{"compound": "GaAuCu2Se2S2", "space_group": "Fmm2", "system": "(1+1) SL", "method": "DFT-PBEsol", "formation energy [eV per atom]": -0.27}
{"compound": "Cs2TeSeS4", "space_group": "P1", "method": "HSEsol", "calculated band gap [eV]": 1.91}
{"compound": "In4SbAs2P", "space_group": "Pm", "system": "(2+2) SL", "method": "DFT-PBEsol", "formation energy [eV per atom]": -0.13}
{"compound": "HgZnMg4As4", "space_group": "P3m1", "system": "(1+1) SL", "method": "r2SCAN+D3(BJ)", "volume [Å³ per atom]": 20.4}